First-principles data

Compound  System  Method  Remark  ¹⁷O QCC (C_Q) [MHz]
amorphous InGaZnO4  O atom (bonded to 2 In and 1 Ga; 2.60 Å from the defect) at an O vacancy holding two H (charge 0; as two H on metals; the missing O was bonded to 3 In and 1 Zn; nearest metals Zn at 1.9 Å, In at 2.2 Å, In at 2.2 Å, In at 2.3 Å and Zn at 3.0 Å)  HSE06 on r²SCAN geometries  such values missed their lab check; a learned potential made the glass  4.20